{"formula": "WFeBa₃N₅", "sg": "Pnma", "xc": "DFT (r2SCAN)", "volume [Å³/atom]": 19}
{"formula": "CrGaGeS₅", "sg": "P1", "xc": "r2SCAN+rVV10", "volume [Å³/atom]": 21}
{"formula": "Fe2MoO6", "sg": "C2/c", "xc": "r2SCAN+U", "volume [Å³/atom]": 13}
{"formula": "Bi₃Cs₄O₂F₁₅", "sg": "Pmm2", "xc": "DFT (r2SCAN)", "volume [Å³/atom]": 26}
{"formula": "Mn4Co8Si3B", "sg": "Pm-3m", "xc": "DFT (r2SCAN)", "volume [Å³/atom]": 11}
{"formula": "Al₂Ga₄Sr₂O₁₁", "sg": "R3̄c", "xc": "r2SCANh", "volume [Å³/atom]": 13}
{"formula": "MoN₂ (molybdenum dinitride)", "sg": "P6₃/mmc", "xc": "r2SCAN+rVV10", "volume [Å³/atom]": 9}
{"formula": "Co2GeTe5", "sg": "P21/c", "xc": "r2SCAN+rVV10", "volume [Å³/atom]": 22}
{"formula": "SnAlNi₃", "sg": "P4/nmm", "xc": "DFT (r2SCAN)", "volume [Å³/atom]": 13}
{"formula": "Sc3Se3S", "sg": "Cm", "xc": "r2SCAN+rVV10", "volume [Å³/atom]": 22}
{"formula": "TcTi₂O₆", "sg": "Pbcn", "xc": "DFT (r2SCAN)", "volume [Å³/atom]": 10}
{"formula": "Sn₂Co₄Ti₂HfSb", "sg": "Imm2", "xc": "DFT-PBEsol", "volume [Å³/atom]": 16}